Within LAK on r2SCAN geometries, an O atom (bonded to 2 In and 2 Zn at 1.97 to 2.23 Å) in low-density a-InGaZnO₄ (ρ = 5.24 g/cm³) (defect-free, quenched sample 4) (remark: such values missed their lab check; a learned potential made the glass) is found to have a nuclear quadrupole coupling constant C_Q of ¹⁷O of -2.00 MHz.